Simulation summary

| Compound | Space group | Case | Functional | Remark | Result |
|---|---|---|---|---|---|
| Cd₄ZnS₃Se₂ | #71 | - | MACE-MPA-0 (machine-learned potential) | - | V/N 21.2 Å^3/atom |
| ZrHfSe₂Te₂ | #6 | Se_{Te}⁰ (site 1 of 4), 24 atoms/cell | r²SCAN+D3(BJ) | - | mean radial displacement of the defect's first coordination shell (positive outward) -0.055 angstrom; largest displacement of a host atom 0.066 angstrom |
| Al₂AuPtCa | #129 | v_{Al}⁰ (5-fold site), 30-atom supercell, referenced to the pure elements | hybrid DFT (HSE06) | doubtful: it includes the strain energy of another functional's geometry | formation energy 1.31 eV |
| Ga₂Ru | #70 | - | HSEsol | - | calculated minimum vertical band gap 1.504 eV |
| CoFeTa₄ | #97 | - | DFT-PBEsol | - | lowest q = 0 optical phonon frequency ν_opt (minus sign if imaginary) 92.50 cm⁻¹ |
| Ga2Si2O7 | P21/c | (010) surface, 9.4 Å film | hybrid DFT (HSE06) | - | specific surface energy 1.12 J/m2 |
| BiAlSr₂O₆ | #14 | v_{O}⁰ (site 3 of 3), 40 atoms/cell | hybrid DFT (HSE06) | - | mean radial displacement of the defect's first coordination shell (positive outward) 0.020 angstrom; largest displacement of a host atom 0.289 angstrom |
| Zr₂N₂Se(10-11) surface | #194 | 6.1 Å thick film | r²SCAN+rVV10 | - | E_vac − E_VBM 6.00 eV |
| Zn₅Pt₅La₂ | #47 | Fe_{Pt} (next to 6 Zn), 1 in every 10 substituted | hybrid DFT (HSE06) | - | density of states within about 0.4 eV of the Fermi energy 0.381 states/eV per atom; spin polarization near the Fermi level -1.65 %; net magnetic moment of the simulation cell (spin only) 3.607 μB; largest on-site spin moment 3.562 μB |
| Al₂Ag₂STe₃ | #5 | - | DFT (r2SCAN) | - | mh* (harmonic average over directions) 0.351 mₑ; polycrystalline shear modulus in the Voigt-Reuss-Hill approximation 18.10 GPa; Young's modulus (Voigt–Reuss–Hill average) 48.50 GPa; νH 0.340; vL (polycrystal) 3.834 km/s; polycrystalline shear wave velocity 1.889 km/s |
| NiMoTiHf(110) surface | #216 | 6.6 Å thick film | mBEEF | - | density of states within about 0.2 eV of the Fermi energy 0.937 states/eV per atom |
| Fe₂Y₂CSi₂ | #12 | - | PET-OMat-S (machine-learned potential) | - | V/N 15.4 Å^3/atom |
| As₃Se₂SCl₃ | #146 | - | rVV10 | - | mh* (harmonic average over directions) 0.827 mₑ; polycrystalline shear modulus in the Voigt-Reuss-Hill approximation 17.44 GPa; Young's modulus (Voigt–Reuss–Hill average) 44.45 GPa; highest zone-center phonon frequency of the computed cell 290.1 cm⁻¹; energy of mixing ΔE_mix (reference states: AsSeCl and AsSCl, both in space group P3m1) 0.464 meV atom⁻¹; νH 0.274 |
| KNO₂(010) surface | #14 | 14.3 Å thick film | DFT-PBEsol | - | E_vac − E_VBM 5.13 eV |
| Cd₈Mg₂S₆Te₃Se | #6 | - | hybrid DFT (HSE06) | - | calculated VBM–CBM gap 1.31 eV |
| BiPbPO₅ | #2 | Ge_{P}, 1 in every 6 substituted | r²SCAN+rVV10 | - | net magnetic moment of the simulation cell (spin only) 1 μB; largest on-site spin moment 0.179 μB |
| In₄AuIrSr₂ | #38 | - | PET-OMat-S (machine-learned potential) | - | lowest q = 0 optical phonon frequency ν_opt (minus sign if imaginary) 58.80 cm⁻¹ |
| Al₂Pd₄Mg₃ | #164 | Al_{Pd}⁰ (8-fold site), 36-atom supercell, referenced to the pure elements | DFT-PBEsol | - | formation energy 1.46 eV |
| monoclinic double perovskite NbInSr₂O₆ | - | - | DFT (r2SCAN) | - | calculated minimum vertical band gap 4.369 eV |
| Sc6Sn2N | Fm-3m | (111) surface, 10.3 Å film | DFT (LDA) | - | density of states within about 0.2 eV of the Fermi energy 1.261 states/eV per atom |
| Pb₈SeSTe₆ | #2 | - | DFT-PBEsol | doubtful | average electron effective mass 0.12 mₑ |
| Zn₂Ir₄ZrHf | #123 | v_{Zr}⁰, 32 atoms/cell | DFT (r2SCAN) | - | density of states within about 0.4 eV of the Fermi energy 0.305 states/eV per atom |
| NiRb₂F₅ | #123 | v_{Rb}⁰, 32 atoms/cell | MS1 | - | net magnetic moment of the simulation cell (spin only) 2.999 μB; largest on-site spin moment 0.761 μB |
| Ni₂B | #140 | Ge_{Ni}, 1 in every 16 substituted | DFT-PBEsol | - | density of states within about 0.4 eV of the Fermi energy 0.532 states/eV per atom |